Calculated properties

LDA predicts that Ge substituting for Hg in montroydite (HgO) in Pnma (1 in 16) (remark: doubtful: it includes the strain energy of another functional's geometry) has a ΔE_sub of -2.2 eV.
GGA-PBEsol predicts that mercury substituting for aluminum (3-fold site) in D011 Al3Ni (1 in 24) has a ΔE_sub of 1.0 eV.
SevenNet-0 (machine-learned potential) gives tin substituting for germanium in FeMn2GeN in I4/mcm, tetragonal (1 in 8) a ΔE_sub of 0.4 eV.
r²SCAN predicts that Re substituting for Mg (site 1 of 2) in Mg2SiO4 in P-3m1 (1 in 8) has a ΔE_sub of 8.3 eV.
PET-MAD-S 1.6+D3(BJ) (machine-learned potential) gives tellurium substituting for selenium (site 2 of 2) in Ga5InSe2S4 in Cm, monoclinic (1 in 6) a ΔE_sub of 0.7 eV.
HSE06+D3(BJ) gives S substituting for Se (3-fold site) in Sb3Se4 in R-3m (1 in 16) a ΔE_sub of 0.0 eV.
LDA predicts that tantalum substituting for zirconium (14-fold site) in FeZr6Sb2 in P31m, trigonal (1 in 18) (remark: doubtful: it includes the strain energy of another functional's geometry) has a ΔE_sub of 0.5 eV.
GAM predicts that titanium substituting for tungsten (next to 4 Ag, 4 Al and 4 Cu) in Al3CuAg2W2 in P4mm, tetragonal (1 in 8) (remark: doubtful: it includes the strain energy of another functional's geometry) has a ΔE_sub of -1.7 eV.
HSE predicts that Pb substituting for Mg in BaMgAg in Pnma (1 in 8) has a ΔE_sub of -0.8 eV.
r²SCAN+SOC gives molybdenum substituting for vanadium (site 2 of 4) in V4Ta3HfC8 in Pm, monoclinic (1 in 8) (remark: doubtful: it includes the strain energy of another functional's geometry) a ΔE_sub of 1.1 eV.
GGA-PBEsol gives germanium substituting for arsenic in Ir4La2AsP3 in P-4m2, tetragonal (1 in 4) a ΔE_sub of 0.0 eV.
MACE-MPA-0 (machine-learned potential) predicts that boron substituting for carbon in TaHfCN in P3m1, trigonal (1 in 9) has a ΔE_sub of 0.8 eV.
r²SCAN predicts that copper substituting for magnesium in Pt3Mg2Si in R-3m, rhombohedral (1 in 8) has a ΔE_sub of 1.6 eV.
GGA-PBEsol gives magnesium substituting for indium in rocksalt InP (1 in 16) (remark: doubtful) a ΔE_sub of -0.5 eV.
GGA-PBEsol predicts that lanthanum substituting for yttrium (14-fold site) in Ag5AuY6 in P2/m, monoclinic (1 in 12) has a ΔE_sub of 0.3 eV.
GGA-PBEsol predicts that Mo substituting for V (12-fold site) in V5Sb4 in I4/m (1 in 15) has a ΔE_sub of 0.0 eV.
r²SCAN+D3(BJ) gives In substituting for Si in SiBiSe3 in R-3 (1 in 6) a ΔE_sub of 0.7 eV.
r²SCAN gives nitrogen substituting for oxygen in GaLa3O in R-3m, rhombohedral (1 in 7) a ΔE_sub of 2.6 eV.
PET-OMat-S (machine-learned potential) gives scandium substituting for zinc (site 2 of 2) in 4H-ZnS in P6_3mc, hexagonal (1 in 16) a ΔE_sub of -1.2 eV.
r²SCAN gives Bi substituting for Sb in Ca2Pd6Sb3 in P31m (1 in 9) a ΔE_sub of 0.8 eV.
GGA-PBEsol predicts that gallium substituting for cadmium in ZnHg2CdS4 in P3m1, trigonal (1 in 4) has a ΔE_sub of 0.4 eV.
r²SCAN+D3(BJ) gives magnesium substituting for titanium (site 1 of 3) in Ti5NbC6 in P-3m1, trigonal (1 in 20) (remark: doubtful: it includes the strain energy of another functional's geometry) a ΔE_sub of 4.4 eV.
PET-OMAD-S (machine-learned potential) predicts that sodium substituting for hafnium in HfCo2Si2 in I4/mmm, tetragonal (1 in 5) has a ΔE_sub of 2.9 eV.
r²SCAN+rVV10 predicts that manganese substituting for scandium (12-fold site) in MoSc6As2 in P-62m, hexagonal (1 in 18) (remark: doubtful: it includes the strain energy of another functional's geometry) has a ΔE_sub of 0.6 eV.